{"formula": "Fe6SiN2", "sg": "No. 162", "case": "external pressure of 15 GPa", "xc": "PBEsol+DMFT", "highest long-lived on-site d-electron moment in the paramagnetic (PM) phase [μ_B]": 0.720, "maximum equal-time d-shell moment [μ_B]": 1.894, "quasiparticle mass renormalization": 2.034}